Relaxed structures from a DFT study of Mg on Al's site next to a vacancy of O in LaAlO3 (R-3c)

They can include metastable forms and reference structures, such as a clean host or a free molecule. Learned potentials proposed many of the starting structures, and made any amorphous part.

A periodic cell (Al31La32MgO95, charge -1), relaxed in DD-r2SCAN (22.6% exact exchange):
159
Lattice="0 0 -13.0462 0 -12.3347 4.3487 -10.6821 6.1673 4.3487" pbc="T T T"
La -0.004 -3.077 -11.955
La -2.673 1.541 -11.954
O -1.407 -0.622 -11.936
Al -2.671 -1.539 -10.865
Al -5.345 3.084 -10.868
La -2.671 -4.62 -9.781
O -0.143 -4.636 -9.767
O -1.256 -2.198 -9.799
La -5.339 -0.003 -9.782
O -2.817 -0.012 -9.762
La -0.004 -0.002 -9.781
Al -2.671 -7.707 -8.696
Al -0.002 -3.081 -8.695
Al -2.674 1.54 -8.693
O -1.414 -8.602 -7.594
O -4.088 -8.336 -7.606
O -2.519 -6.16 -7.632
O -4.097 -3.994 -7.62
O -1.417 -3.716 -7.613
O -5.214 -1.533 -7.641
La -2.68 -1.543 -7.567
O -6.767 0.654 -7.603
O -1.419 0.658 -7.6
O -4.1 0.918 -7.619
O -7.866 3.097 -7.623
O -9.423 5.283 -7.588
Al -2.679 -4.648 -6.53
Al -5.367 0.008 -6.53
O -3.922 -9.902 -5.454
O -3.936 -5.582 -5.457
O -6.599 -5.283 -5.457
O -1.246 -5.297 -5.455
O -6.634 -0.899 -5.454
O -1.2 -0.892 -5.474
O -4.01 -0.628 -5.473
O -1.253 -10.161 -5.435
O -5.498 -7.733 -5.413
La -2.665 -7.715 -5.43
O -0.139 -7.726 -5.422
O -9.266 -5.533 -5.431
O -2.843 -3.18 -5.448
O -8.159 -3.095 -5.42
La -5.327 -3.072 -5.427
La -0.031 -3.071 -5.418
O -9.28 -0.653 -5.449
La -8.017 1.541 -5.431
La -2.684 1.505 -5.414
O -5.513 1.553 -5.428
O -9.264 3.713 -5.439
Al -5.343 -6.175 -4.357
Al -8.017 -1.533 -4.355
Al -10.679 -6.163 -4.339
Mg -2.699 -1.561 -4.324
La -0.008 -9.251 -3.257
La -5.343 -9.248 -3.257
O -2.532 -9.241 -3.277
O -6.758 -6.794 -3.262
O -1.409 -6.815 -3.26
O -10.525 -4.611 -3.267
La -8.004 -4.619 -3.267
O -5.204 -4.615 -3.289
La -2.672 -4.599 -3.271
O -6.748 -2.412 -3.252
O -9.422 -2.171 -3.26
La -10.681 0.005 -3.256
O -7.874 0.019 -3.281
La -5.325 -0.016 -3.268
La -0.04 -0.016 -3.266
O -6.773 2.476 -3.258
O -10.524 4.643 -3.297
O -4.091 -7.058 -3.241
O -1.378 -2.48 -3.177
O -2.55 0.069 -3.213
O -9.435 2.195 -3.242
O -4.103 2.215 -3.236
Al -8.011 -7.704 -2.173
Al -2.671 -7.713 -2.171
Al -10.676 -3.084 -2.172
Al -5.324 -3.076 -2.188
Al -8.016 1.547 -2.174
O -0.144 -10.794 -1.071
O -3.925 -8.625 -1.086
O -1.254 -8.361 -1.099
O -6.595 -8.343 -1.101
O -8.156 -6.169 -1.074
La -5.334 -6.161 -1.092
O -2.811 -6.185 -1.064
La -0.001 -6.176 -1.088
O -6.588 -3.982 -1.095
O -9.258 -3.728 -1.101
O -3.916 -3.746 -1.109
La -8 -1.538 -1.093
O -5.46 -1.545 -1.077
La -2.673 -1.539 -1.11
O -9.261 0.623 -1.087
O -3.933 0.661 -1.056
O -6.598 0.891 -1.103
O -8.163 3.071 -1.065
La -5.345 3.081 -1.089
O -1.229 -4.017 -1.048
O -0.129 -1.551 -1.049
Al -0.004 -9.252 0.003
Al -5.349 -9.243 0.002
Al -8.009 -4.62 -0.003
Al -2.662 -4.629 0.006
Al -10.678 -0.007 0.002
Al -5.337 0.01 0.004
Al -8.015 4.627 0
O -1.417 -9.865 1.099
La -8.016 -7.703 1.089
O -5.198 -7.687 1.068
La -2.676 -7.709 1.086
O -6.758 -5.514 1.095
O -1.425 -5.522 1.12
O -4.087 -5.252 1.085
O -9.428 -5.248 1.085
O -7.859 -3.074 1.07
La -5.333 -3.077 1.083
O -2.532 -3.07 1.074
O -9.422 -0.903 1.097
O -4.088 -0.881 1.113
O -6.755 -0.633 1.079
O -10.52 1.531 1.084
La -8.012 1.544 1.084
O -5.208 1.557 1.081
O -6.757 3.738 1.102
O -9.423 3.996 1.092
Al -2.678 -10.775 2.194
Al -10.675 -6.163 2.169
Al -5.343 -6.164 2.171
Al -0.005 -6.168 2.177
Al -8.01 -1.545 2.17
Al -10.673 3.071 2.195
O -9.244 -6.811 3.238
O -3.926 -6.813 3.247
O -6.596 -2.192 3.237
O -9.255 2.435 3.249
O -1.25 -11.427 3.274
O -2.819 -9.251 3.283
O -6.592 -7.08 3.261
O -1.255 -7.082 3.263
La -8.015 -4.626 3.264
O -5.494 -4.633 3.262
O -9.265 -2.453 3.262
O -3.929 -2.453 3.259
O -8.158 -0.011 3.272
O -6.596 2.169 3.263
Al -5.347 -3.086 4.342
Al -8.013 1.544 4.348
O -7.869 -6.159 5.422
La -5.349 -6.167 5.435
O -6.774 -3.72 5.417
O -10.535 -1.528 5.418
La -8.013 -1.544 5.435
O -9.432 0.914 5.435
O -9.438 -3.978 5.455
Al -8.017 -4.628 6.52
La -8.018 -7.704 7.609
La -10.681 -3.085 7.611

A periodic cell (Al31La32MgO95, charge +1), relaxed in r2SCAN:
159
Lattice="0 0 -13.1111 0 -12.3986 4.3704 -10.7375 6.1993 4.3704" pbc="T T T"
Al -0.012 -6.205 -10.914
O -0.174 -4.648 -9.851
O -2.855 0.018 -9.889
La -0.08 -0.024 -9.909
O -1.277 -7.086 -9.832
La -2.682 -4.647 -9.827
O -1.294 -2.197 -9.825
O -6.645 2.211 -9.832
Al -5.355 -3.095 -8.732
Al -8.043 1.557 -8.748
O -1.334 0.697 -7.798
O -1.389 -8.652 -7.699
La -0.002 -6.208 -7.651
O -4.08 -4.017 -7.677
O -6.762 0.631 -7.675
La -5.365 3.084 -7.653
O -9.461 5.286 -7.664
La -5.351 -6.207 -7.639
O -2.522 -6.21 -7.625
O -6.771 -3.762 -7.64
O -1.39 -3.73 -7.628
O -5.202 -1.567 -7.622
La -8.055 -1.536 -7.635
La -2.676 -1.539 -7.647
O -9.456 0.878 -7.645
O -4.055 0.867 -7.643
O -7.875 3.091 -7.648
Al -2.685 -4.645 -6.551
Al -5.359 -0.003 -6.552
Al -0.023 -9.309 -6.546
Al -8.051 -4.652 -6.539
Mg -0.057 -0.055 -6.502
Al -8.068 4.633 -6.546
O -1.344 -10.14 -5.525
O -5.546 -7.728 -5.472
La -2.696 -7.748 -5.474
O -0.151 -7.736 -5.484
O -3.966 -5.553 -5.469
O -9.328 -5.537 -5.455
O -8.222 -3.086 -5.476
La -5.363 -3.096 -5.459
O -2.869 -3.104 -5.474
La -0.002 -3.105 -5.463
O -6.654 -0.883 -5.462
La -8.047 1.532 -5.472
O -5.514 1.572 -5.501
O -9.325 3.691 -5.526
O -3.989 -9.928 -5.429
O -6.654 -5.267 -5.409
O -1.276 -5.277 -5.438
O -1.334 -0.945 -5.406
O -9.341 -0.644 -5.407
O -3.973 -0.627 -5.427
Al -2.682 -10.838 -4.395
Al -5.372 -6.193 -4.359
Al -0.001 -6.189 -4.374
Al -8.046 -1.563 -4.356
Al -2.701 -1.567 -4.353
Al -10.718 3.097 -4.39
Al -5.359 3.089 -4.375
O -10.477 4.646 -3.365
La -0.07 -9.204 -3.261
O -4.104 -7.12 -3.292
O -1.4 -6.881 -3.282
La -8.066 -4.652 -3.324
La -2.684 -4.649 -3.28
O -6.766 -2.492 -3.313
O -1.427 -2.497 -3.275
O -4.097 -2.211 -3.277
La -5.361 -0.003 -3.281
La -0.001 -0.001 -3.278
O -9.441 2.157 -3.313
O -4.076 2.179 -3.315
O -6.755 2.398 -3.276
La -8.02 4.556 -3.268
O -2.546 -9.305 -3.248
O -6.797 -6.822 -3.221
O -10.582 -4.669 -3.25
O -5.191 -4.669 -3.247
O -9.423 -2.262 -3.211
O -7.891 -0.047 -3.229
O -2.532 -0.028 -3.233
Al -2.696 -7.739 -2.179
Al -5.355 -3.096 -2.196
Al -0.005 -3.098 -2.189
Al -8.051 1.53 -2.18
Al -2.681 1.541 -2.193
O -0.056 -10.711 -1.214
La -2.672 -10.848 -1.098
O -3.962 -8.627 -1.085
O -6.651 -8.384 -1.066
O -1.286 -8.341 -1.057
La -5.334 -6.236 -1.106
O -2.855 -6.169 -1.127
O -6.629 -3.982 -1.107
O -1.269 -3.99 -1.074
O -3.96 -3.714 -1.069
La -2.684 -1.551 -1.101
La -8.064 -1.52 -1.098
O -5.538 -1.534 -1.133
O -0.15 -1.526 -1.128
O -9.334 0.656 -1.093
O -3.97 0.67 -1.09
O -6.662 0.901 -1.05
O -8.202 3.104 -1.119
La -5.36 3.084 -1.085
O -8.316 -6.197 -0.978
O -9.42 -3.842 -0.912
Al -7.932 -4.607 -0.086
Al -2.697 -4.647 -0.003
Al -5.375 -0.018 -0.006
Al -0.001 -0.002 -0.012
O -1.395 -9.994 1.053
O -5.229 -7.766 1.113
La -2.681 -7.758 1.099
O -6.92 -5.59 1.129
O -1.428 -5.576 1.073
O -4.155 -5.311 1.063
La -5.345 -3.086 1.118
O -2.552 -3.13 1.122
La -0.004 -3.113 1.087
O -9.456 -0.916 1.068
O -4.1 -0.938 1.055
O -6.789 -0.742 1.072
O -1.41 -0.672 1.083
O -10.578 1.534 1.114
La -8.049 1.544 1.097
O -5.228 1.508 1.127
La -2.699 1.559 1.079
O -6.787 3.711 1.083
O -9.48 4.01 1.057
O -8.026 -3.242 1.18
Al -5.377 -6.211 2.201
Al -8.068 -1.553 2.204
Al -2.7 -1.559 2.176
Al -5.382 3.093 2.193
O -2.831 -9.283 3.238
O -9.185 -6.77 3.247
O -8.186 0.04 3.239
O -1.273 -11.474 3.297
La -0.009 -9.294 3.274
O -6.57 -7.12 3.325
O -3.934 -6.822 3.285
O -5.514 -4.634 3.256
O -9.318 -2.35 3.335
O -3.971 -2.432 3.275
O -6.647 -2.193 3.298
La -10.731 0.018 3.293
La -5.373 0.002 3.281
O -9.33 2.476 3.292
La -8.056 4.643 3.276
La -8.014 -4.615 3.379
Al -8.026 -7.742 4.363
Al -2.676 -7.743 4.36
Al -10.722 -3.076 4.363
O -9.454 -4.024 5.449
O -4.09 -8.423 5.46
O -7.87 -6.219 5.514
O -10.592 -1.573 5.516

A periodic cell (Al31La32MgO95, charge -1), relaxed in r2SCAN:
159
Lattice="0 0 -13.1111 0 -12.3986 4.3704 -10.7375 6.1993 4.3704" pbc="T T T"
La -0.004 -3.093 -12.015
O -1.42 -0.617 -11.997
La -2.687 1.549 -12.013
Al -2.685 -1.547 -10.919
Al -5.373 3.1 -10.922
O -0.156 -4.659 -9.816
La -2.685 -4.644 -9.83
O -1.258 -2.199 -9.846
La -5.366 -0.003 -9.83
O -2.843 -0.011 -9.811
La -0.003 -0.002 -9.829
Al -2.684 -7.747 -8.739
Al -0.002 -3.097 -8.738
Al -2.687 1.548 -8.736
O -2.518 -6.193 -7.669
O -4.123 -4.027 -7.661
O -5.228 -1.542 -7.677
O -4.126 0.931 -7.655
O -7.894 3.112 -7.659
O -1.427 -8.659 -7.633
O -4.114 -8.37 -7.643
O -1.43 -3.724 -7.649
La -2.695 -1.552 -7.604
O -6.807 0.646 -7.644
O -1.432 0.651 -7.638
O -9.477 5.299 -7.627
Al -2.694 -4.673 -6.563
Al -5.395 0.008 -6.562
O -1.254 -10.223 -5.461
O -3.937 -9.943 -5.48
La -2.679 -7.756 -5.457
O -0.152 -7.764 -5.451
O -9.309 -5.571 -5.458
O -3.952 -5.623 -5.486
O -6.629 -5.302 -5.484
O -1.247 -5.313 -5.481
O -2.874 -3.196 -5.475
La -10.736 -3.101 -5.462
La -5.358 -3.089 -5.457
O -6.666 -0.912 -5.484
O -1.2 -0.908 -5.501
O -9.324 -0.646 -5.475
O -4.029 -0.621 -5.493
La -8.06 1.549 -5.459
O -5.555 1.564 -5.457
O -9.307 3.723 -5.466
O -5.539 -7.774 -5.439
O -8.212 -3.111 -5.447
La -0.031 -3.087 -5.444
La -2.699 1.512 -5.44
Al -10.734 -6.194 -4.36
Al -5.371 -6.208 -4.379
Al -8.058 -1.541 -4.377
Mg -2.713 -1.57 -4.345
La -5.37 -9.296 -3.273
O -2.534 -9.289 -3.293
La -0.009 -9.299 -3.273
O -4.118 -7.105 -3.257
O -6.798 -6.82 -3.278
O -1.422 -6.84 -3.276
O -10.566 -4.636 -3.281
La -8.043 -4.642 -3.284
O -5.221 -4.639 -3.307
La -2.687 -4.623 -3.287
O -6.784 -2.431 -3.27
O -9.475 -2.173 -3.276
La -10.736 0.005 -3.272
O -7.903 0.02 -3.297
La -5.356 -0.011 -3.284
La -0.041 -0.016 -3.282
O -9.489 2.196 -3.259
O -4.129 2.215 -3.254
O -6.812 2.496 -3.274
O -10.566 4.667 -3.314
O -1.391 -2.505 -3.193
O -2.553 0.066 -3.226
Al -2.684 -7.753 -2.182
Al -8.052 -7.743 -2.184
Al -10.731 -3.1 -2.182
Al -5.352 -3.093 -2.199
Al -8.058 1.555 -2.184
O -0.158 -10.851 -1.077
O -3.94 -8.68 -1.091
O -6.624 -8.374 -1.104
O -1.255 -8.395 -1.104
O -8.211 -6.199 -1.081
La -5.36 -6.192 -1.098
O -2.837 -6.218 -1.069
La -0.001 -6.208 -1.094
O -6.617 -4.011 -1.101
O -1.228 -4.047 -1.051
O -3.93 -3.756 -1.115
O -9.3 -3.735 -1.104
O -5.495 -1.552 -1.087
O -0.142 -1.557 -1.056
La -8.04 -1.546 -1.099
La -2.685 -1.546 -1.113
O -9.304 0.616 -1.093
O -3.947 0.657 -1.061
O -6.627 0.905 -1.107
O -8.218 3.088 -1.071
La -5.372 3.097 -1.094
Al -5.377 -9.29 0.001
Al -0.004 -9.301 0.003
Al -2.675 -4.654 0.006
Al -8.051 -4.643 -0.003
Al -10.733 -0.008 0.002
Al -5.364 0.011 0.004
Al -8.056 4.651 0
O -1.43 -9.907 1.105
La -8.057 -7.743 1.094
O -5.212 -7.728 1.075
La -2.69 -7.749 1.092
O -6.798 -5.554 1.098
O -1.438 -5.561 1.125
O -9.482 -5.265 1.091
O -4.114 -5.27 1.09
O -7.886 -3.091 1.077
La -5.359 -3.093 1.088
O -2.534 -3.087 1.08
O -9.476 -0.92 1.1
O -4.114 -0.895 1.118
O -6.795 -0.628 1.083
O -10.561 1.538 1.091
La -8.053 1.552 1.09
O -5.224 1.564 1.088
O -6.798 3.747 1.107
O -9.478 4.026 1.096
Al -2.692 -10.83 2.206
Al -10.73 -6.195 2.18
Al -5.371 -6.195 2.182
Al -0.005 -6.2 2.188
Al -8.051 -1.553 2.18
Al -10.728 3.086 2.206
O -1.252 -11.474 3.293
O -2.846 -9.297 3.297
O -6.62 -7.126 3.277
O -1.256 -7.129 3.279
O -9.286 -6.836 3.254
O -3.941 -6.836 3.266
La -8.057 -4.65 3.279
O -5.536 -4.655 3.276
O -9.308 -2.475 3.278
O -3.944 -2.475 3.275
O -6.625 -2.191 3.255
O -8.213 -0.01 3.286
O -6.625 2.17 3.279
O -9.297 2.459 3.266
Al -5.375 -3.102 4.363
Al -8.054 1.552 4.369
O -7.898 -6.191 5.449
O -6.813 -3.729 5.446
O -10.577 -1.536 5.446
La -5.377 -6.2 5.462
O -9.492 -4.009 5.481
La -8.055 -1.551 5.462
O -9.486 0.928 5.462
Al -8.059 -4.652 6.552
La -8.06 -7.743 7.647
